Simulation summary

According to r²SCAN+rVV10, 1T-HfS2 monolayer, free-standing, with adjacent upper-face and lower-face S vacancies at minimum separation and one W atom (at the energy maximum along the penetration reaction coordinate) (remark: the spin state depends on the k-mesh) has a Hirshfeld moment of W of 0.68 μB and a net spin moment of 0 μB.
At the r²SCAN+rVV10 level, free-standing monolayer 1H-MoS2 with a 21.8°, S-S-bonded 5-7 tilt boundary and one adsorbed W atom (relaxed adsorption geometry) (remark: the spin state depends on the k-mesh) shows a Hirshfeld moment of W of 0.00 μB and a net spin moment of 2 μB.